First-principles data

With SCAN, we obtain for Zr (space group Ibam) (remark: doubtful: it includes the strain energy of another functional's geometry) a structural energy difference ΔE relative to the bcc phase of -86.38 meV atom⁻¹.
Calculations on ordered Mg₀.₅Zn₀.₅O (space group P3m1, #156) (uniaxial strain ε = +1.5% along [0001]) with rigid-ion Morse (force field) yield an atomic volume of 11.9 Å^3/atom.
As measured, KCl (Fm-3m) has a band gap of 8.7 eV. With GW (G0W0 from PBE), we obtain for B2 potassium chloride a calculated Eg^dir of 8.080 eV.
With r²SCAN+D3(BJ), we obtain for a sheet of Ga6TeSe2S3 (-1.6% uniaxial strain along a shortest lattice vector) (remark: doubtful) an E_vac − E_CBM of 3.85 eV.